r2SCAN+U predicts that BiNiNbO<sub>5</sub> (space group P-1) has a closest Nb–O contact distance of 1.80 Å, a closest Ni–O contact distance of 2.05 Å and a closest Bi–O contact distance of 2.11 Å.
r2SCAN predicts that CaPt<sub>2</sub>Al<sub>9</sub> (space group I4<sub>1</sub>/amd) has a closest Pt–Al contact distance of 2.60 Å and a closest Ca–Al contact distance of 3.32 Å.
r2SCAN predicts that RuRhPt<sub>2</sub> (space group I-4m2) has a closest Rh–Pt contact distance of 2.72 Å and a closest Ru–Pt contact distance of 2.72 Å.
r2SCAN predicts that CaAuAl (space group Pnma) has a closest Au–Al contact distance of 2.65 Å and a closest Ca–Au contact distance of 3.05 Å.
r2SCAN gives TaPdP2 (space group Pnma) a closest Pd–P contact distance of 2.42 Å and a closest Ta–P contact distance of 2.54 Å.
r2SCAN+rVV10 predicts that Rb3Ac2NpS6 (space group C2/m) has a closest Np–S contact distance of 2.87 Å, a closest Ac–S contact distance of 2.99 Å and a closest Rb–S contact distance of 3.34 Å.
r2SCAN gives Cs<sub>3</sub>Gd(PO<sub>4</sub>)<sub>2</sub> (space group P2<sub>1</sub>) a closest P–O contact distance of 1.52 Å, a closest Gd–O contact distance of 2.23 Å and a closest Cs–O contact distance of 2.96 Å.
r2SCAN gives Sc<sub>2</sub>Fe<sub>3</sub>Rh (space group P6<sub>3</sub>/mmc) a Fe–Fe nearest-neighbor distance of 2.44 Å, a closest Fe–Rh contact distance of 2.57 Å and a closest Sc–Rh contact distance of 2.94 Å.